Computed values

According to r2SCAN+rVV10, neutral antisite S on the Te sublattice (S$_\text{Te}$) (site 1 of 2) in ordered PbS$_{0.25}$Se$_{0.25}$Te$_{0.5}$ in No. 25 (32 atoms per supercell, pure elements as reference) (remark: doubtful: it includes the strain energy of another functional's geometry) has a formation energy of -0.3 eV. At the r²SCAN level, a neutral W-on-Si antisite (site 1 of 2) in WSiC2 in P3m1 (32-atom cell, from the pure elements) shows a formation energy of 2.4 eV. At the r²SCAN level, a neutral H interstitial in Ag4Br3Cl in Pm-3m (32-atom cell, from the pure elements) shows a formation energy of 1.7 eV. According to GGA-PBE, the neutral S vacancy (V$_\text{S}$) (site 3 of 4) in ordered Hf$_{0.75}$Zr$_{0.25}$S$_2$ in No. 164 (36 atoms per supercell, pure elements as reference) (remark: doubtful: it includes the strain energy of another functional's geometry) has a formation energy of 3.8 eV.